Computed values

GGA-PBEsol predicts that NSbTi2(10-10) surface [No. 194] (13.9-Å-thick slab) has an electron work function of 3.58 eV.